{"formula": "pristine anatase TiO2(101)", "case": "ordered monolayer of the amine C6H7N (R-NH2 → RNH2*, R = phenyl), molecules packed at 5.17 per nm², 2 to a cell", "xc": "rev-vdW-DF2", "average number of molecule–surface bonds [per molecule]": 1, "average distance from the adsorbate's N to the surface Ti atoms it is bonded to [angstrom]": 2.37}
{"formula": "adsorbate-free W(110) surface", "case": "ordered monolayer of the phosphonic acid C6H7O3P (R-PO(OH)2 → RPO3H* + ½ H2, R = phenyl), molecules packed at 3.54 per nm², 1 to a cell", "xc": "rev-vdW-DF2", "average number of molecule–surface bonds [per molecule]": 2, "average distance from the adsorbate's O to the surface W atoms it is bonded to [angstrom]": 2.13}
{"formula": "HfO2(001) (monoclinic, clean surface)", "case": "ordered monolayer of the phosphonic acid C2H7O3P (R-PO(OH)2 → RPO3H* + H*, R = ethyl, H* on a surface anion), molecules packed at 3.79 per nm², 1 to a cell", "xc": "rev-vdW-DF2", "average number of molecule–surface bonds [per molecule]": 3, "average distance from the adsorbate's O to the surface Hf atoms it is bonded to [angstrom]": 2.29}
{"formula": "clean TiN(100)", "case": "ordered monolayer of the phosphonic acid C6H7O3P (R-PO(OH)2 → RPO3H* + ½ H2, R = phenyl), molecules packed at 4.48 per nm², 2 to a cell", "xc": "rev-vdW-DF2", "average number of molecule–surface bonds [per molecule]": 2, "average distance from the adsorbate's O to the surface Ti atoms it is bonded to [angstrom]": 2.07}